DFT results

Q: What does PET-OMat-S (machine-learned potential) give for Co6MnV [P-6m2]?
A: The ΔHf is -0.08 eV/atom.

Task: estimate the r2SCAN result for ZrSrF6 [Fm-3m].
Answer: ΔHf -4.13 eV/atom

Task: estimate the r2SCAN+D3(BJ) result for Nb5O2 [I4/mmm].
Answer: ΔHf -1.12 eV/atom

Q: What does r2SCAN give for Fe3Pt12Cu [P4/mmm] (remark: not the ground state)?
A: The ΔHf is -0.26 eV/atom.